First-principles data

| Compound | Space group | Method | Result |
|---|---|---|---|
| half-Heusler ZrIrSb | - | r²SCAN | rms displacement along one axis at 298 K (Zr) 0.059 Å; rms displacement along one axis at 298 K (Ir) 0.060 Å; rms displacement along one axis at 298 K (Sb) 0.062 Å |
| Sr3CaIrO6 | R-3c | r²SCAN | rms displacement along one axis at 298 K (Sr) 0.077 Å; rms displacement along one axis at 298 K (Ca) 0.074 Å; rms displacement along one axis at 298 K (Ir) 0.056 Å; rms displacement along one axis at 298 K (O) 0.083 Å |
| Mg14ZnFeO16 | P4/mmm | r²SCAN+U | rms displacement along one axis at 298 K (Mg) 0.064 Å; rms displacement along one axis at 298 K (Zn) 0.067 Å; rms displacement along one axis at 298 K (Fe) 0.061 Å; rms displacement along one axis at 298 K (O) 0.064 Å |
| Gd4Hf3O12 | P-1 | r²SCAN | rms displacement along one axis at 298 K (Gd) 0.062 Å; rms displacement along one axis at 298 K (Hf) 0.058 Å; rms displacement along one axis at 298 K (O) 0.076 Å |
| CaPdF6 | R-3 | r²SCAN | rms displacement along one axis at 298 K (Ca) 0.129 Å; rms displacement along one axis at 298 K (Pd) 0.110 Å; rms displacement along one axis at 298 K (F) 0.156 Å |
| CaPd(CO3)2 | R-3 | r²SCAN | rms displacement along one axis at 298 K (Ca) 0.089 Å; rms displacement along one axis at 298 K (Pd) 0.079 Å; rms displacement along one axis at 298 K (C) 0.086 Å; rms displacement along one axis at 298 K (O) 0.105 Å |
| CuAu-I ordered InGaAs2 | P-4m2 | r²SCAN+rVV10 | rms displacement along one axis at 298 K (In) 0.104 Å; rms displacement along one axis at 298 K (Ga) 0.101 Å; rms displacement along one axis at 298 K (As) 0.094 Å |
| Ag2HgSiTe4 | I-42m | r²SCAN+rVV10 | rms displacement along one axis at 298 K (Ag) 0.197 Å; rms displacement along one axis at 298 K (Hg) 0.190 Å; rms displacement along one axis at 298 K (Si) 0.114 Å; rms displacement along one axis at 298 K (Te) 0.143 Å |
| Ba3YRhO6 | R-3c | r²SCAN | rms displacement along one axis at 298 K (Ba) 0.079 Å; rms displacement along one axis at 298 K (Y) 0.065 Å; rms displacement along one axis at 298 K (Rh) 0.060 Å; rms displacement along one axis at 298 K (O) 0.085 Å |
| ZnNi2F6 | P42/mnm | r²SCAN+U | rms displacement along one axis at 298 K (Zn) 0.080 Å; rms displacement along one axis at 298 K (Ni) 0.074 Å; rms displacement along one axis at 298 K (F) 0.099 Å |
| Heusler Pd2HfAl | - | r²SCAN | rms displacement along one axis at 298 K (Pd) 0.148 Å; rms displacement along one axis at 298 K (Hf) 0.119 Å; rms displacement along one axis at 298 K (Al) 0.115 Å |
| Ca2MnTaO6 | P21/m | r²SCAN+U | rms displacement along one axis at 298 K (Ca) 0.083 Å; rms displacement along one axis at 298 K (Mn) 0.064 Å; rms displacement along one axis at 298 K (Ta) 0.055 Å; rms displacement along one axis at 298 K (O) 0.081 Å |
| BaSnTeO6 | P-31c | r²SCAN | rms displacement along one axis at 298 K (Ba) 0.096 Å; rms displacement along one axis at 298 K (Sn) 0.075 Å; rms displacement along one axis at 298 K (Te) 0.070 Å; rms displacement along one axis at 298 K (O) 0.096 Å |
| KInBr4 | Pnna | r²SCAN+rVV10 | rms displacement along one axis at 298 K (K) 0.192 Å; rms displacement along one axis at 298 K (In) 0.173 Å; rms displacement along one axis at 298 K (Br) 0.206 Å |
| bixbyite La2O3 | - | r²SCAN | rms displacement along one axis at 298 K (La) 0.070 Å; rms displacement along one axis at 298 K (O) 0.088 Å |
| ZrGa2 | Cmmm | r²SCAN | rms displacement along one axis at 298 K (Zr) 0.066 Å; rms displacement along one axis at 298 K (Ga) 0.086 Å |